Calculated properties

| compound | symmetry | method | result |
|---|---|---|---|
| PtZrP | P-6m2, hexagonal | r2SCAN meta-GGA | reflectivity for light of wavelength 450 nm 47 %; reflectivity for light of wavelength 550 nm 48 %; reflectivity for light of wavelength 633 nm 48 %; reflectivity for light of wavelength 650 nm 47 % |
| C6H12ClCuNO5 | Cc, monoclinic | r²SCAN+rVV10 | first-neighbor distance r(Cu–Cl) 2.22 Å |
| FeMg7Si4O16 | P-1, triclinic | r²SCAN+U | principal EFG component V_zz at the Fe site 18.8 ×10²¹ V/m²; (V_xx − V_yy)/V_zz at the Fe site 0.21 |
| CaSc2S4 | Cmcm | r2SCAN meta-GGA | principal EFG component V_zz at the Ca site 2.77 ×10²¹ V/m²; (V_xx − V_yy)/V_zz at the Ca site 0.28; absolute value of eQV_zz/h at the calcium nucleus 2.74 MHz; highest nuclear quadrupole resonance frequency of calcium 0.582 MHz; principal EFG component V_zz at the Sc site -2.06 ×10²¹ V/m²; (V_xx − V_yy)/V_zz at the Sc site 0.29 |
| Ru5Zr3Si2 | P4/mbm, tetragonal | r2SCAN meta-GGA | unscreened Drude ħω_p 1.71 eV; lowest of the three principal unscreened plasma energies 1.39 eV; position of the lowest plasmon resonance 20.61 eV; solar absorptivity of the opaque material 47 %; daylight transmission at 10 nm thickness 17 %; width of the energy range where the principal components of Re ε differ in sign 0.00 eV |
| calcium niobium oxynitride | Pmc2_1, orthorhombic | r2SCAN meta-GGA | first-neighbor distance r(Nb–N) 1.86 Å; first-neighbor distance r(Nb–O) 1.97 Å; first-neighbor distance r(Ca–O) 2.31 Å |
| SnBi4S7 | Cm, monoclinic | r²SCAN+rVV10 | Pugh's ratio B/G 1.87; longitudinal sound velocity 3.43 km/s; transverse acoustic velocity 1.91 km/s; v_m 2.13 km/s; Debye characteristic temperature 216 K; lower limit of lattice thermal conductivity 0.47 W/m·K |
| AlVZr | Amm2, orthorhombic | r2SCAN meta-GGA | magnetic moment per atom 0.00 μB per atom |
| SnHf2 | Pnma, orthorhombic | r2SCAN meta-GGA | Re ε_r at 633 nm wavelength 4.3; Im(ε) at 633 nm 23 |
| GaZn8Au2 | C2/m, monoclinic | r2SCAN meta-GGA | average Au Bader charge -0.80 e; average Zn Bader charge 0.21 e; average Ga Bader charge -0.11 e |
| TaNiS3 | P21/m | r²SCAN+rVV10 | small-sphere absorption in water over the 400–700 nm range 15 μm²/μm³; small-sphere absorption in water over the 700–1350 nm range 7.9 μm²/μm³ |
| Ir5CrTi6 | Cmmm, orthorhombic | r2SCAN meta-GGA | formation enthalpy -0.83 eV/atom |
| Zn5Cu2Pt | I4/mmm, tetragonal | r2SCAN meta-GGA | volume 13.2 Å3/atom |
| BeKP | Pnma, orthorhombic | r2SCAN meta-GGA | E above hull 0.0 meV atom⁻¹; atomisation energy per atom 3.27 eV/atom; ρ 1.93 g/cc |
| Au5Pt5Ba2 | Pmmm, orthorhombic | r2SCAN meta-GGA | bulk resistivity times mean free path along the axis where the product is largest 26.4 ×10⁻¹⁶ Ω m² |
| Nb2Ni3Pt4 | C2/m | r2SCAN meta-GGA | unscreened Drude ħω_p 3.36 eV; lowest of the three principal unscreened plasma energies 2.66 eV; position of the lowest plasmon resonance 23.86 eV; solar absorptivity of the opaque material 39 %; daylight transmission at 10 nm thickness 13 %; width of the energy range where the principal components of Re ε differ in sign 0.00 eV |
| Ru6AlSi5 | Immm | r2SCAN meta-GGA | bulk resistivity times mean free path along the axis where the product is largest 16.0 ×10⁻¹⁶ Ω m² |
| MoSc4Si3 | I4/mcm, tetragonal | r2SCAN meta-GGA | bulk resistivity times mean free path along the axis where the product is largest 24.3 ×10⁻¹⁶ Ω m² |
| HfLa2N2Te2 | I4/mmm, tetragonal | r2SCAN meta-GGA | average electron effective mass 0.36 m_e |
| Zn4Cu2Ca | I4/mmm, tetragonal | r2SCAN meta-GGA | small-sphere absorption in water over the 400–700 nm range 18 μm²/μm³; small-sphere absorption in water over the 700–1350 nm range 4.2 μm²/μm³ |
| NbHf3C4 | Cmmm, orthorhombic | r2SCAN meta-GGA | formation enthalpy -0.99 eV/atom |
| Ag2MgSnTe4 | I-4 | r²SCAN+rVV10 | E above hull 35 meV atom⁻¹; atomisation energy per atom 3.05 eV/atom; ρ 5.46 g/cc; SOC-corrected formation energy -0.341 eV/atom |
| C11H4F3NS | P-1 | r²SCAN+rVV10 | ⟨V_Bader⟩(C) 9.2 Å³; ⟨V_Bader⟩(H) 6.7 Å³; ⟨V_Bader⟩(N) 16.4 Å³; ⟨V_Bader⟩(S) 25.2 Å³; ⟨V_Bader⟩(F) 15.6 Å³ |
| KTlSiS3 | C2/m | r²SCAN+rVV10 | volume 26.4 Å3/atom |
| Sn3Au4CuSr2 | P-4m2, tetragonal | r2SCAN meta-GGA | small-sphere absorption in water over the 400–700 nm range 22 μm²/μm³; small-sphere absorption in water over the 700–1350 nm range 6.8 μm²/μm³ |
| FeBa2SbS5 | Pnma, orthorhombic | r²SCAN+rVV10 | dE_g/dP -38.6 meV/GPa; calculated volume deformation potential of the band gap a_V 1.29 eV; calculated change in the smallest direct energy gap per unit volumetric strain 1.25 eV; logarithmic volume derivative of the magnetic moment 0.13; bulk modulus −V(∂P/∂V) 33.4 GPa |
| PtNa2H2F8 | C2/m, monoclinic | r²SCAN + SOC | r2SCAN band gap with spin-orbit coupling 2.87 eV |
| Sc5Ge2Sb | I4/mcm, tetragonal | r2SCAN meta-GGA | germanium site moment -0.03 Bohr magnetons; antimony site moment -0.05 Bohr magnetons |
| Bi2CmO4Br | P4/mmm | r2SCAN meta-GGA | total magnetization 0.00 μB per formula unit |
| BiSr4SbN | Cmcm, orthorhombic | r²SCAN+rVV10 | average Sr Bader charge 1.38 e; average Bi Bader charge -1.82 e; average Sb Bader charge -1.90 e; average N Bader charge -1.80 e |
| WBiO4F | C2/m, monoclinic | r2SCAN meta-GGA | formation enthalpy -2.13 eV/atom |
| LaCu2Al4Si | Pmm2 | r2SCAN meta-GGA | ⟨V_Bader⟩(La) 22.0 Å³; ⟨V_Bader⟩(Cu) 21.0 Å³; ⟨V_Bader⟩(Al) 14.5 Å³; ⟨V_Bader⟩(Si) 19.8 Å³ |